Simulation summary

When Ni at the Σ5 (210)[001] symmetric tilt grain boundary in fcc Rh (substituting for Rh, 3.1 solute atoms per nm²) is calculated with LDA (remark: the functionals differ on the solute's moment), the magnetic moment of the Ni solute is 0.00 μB.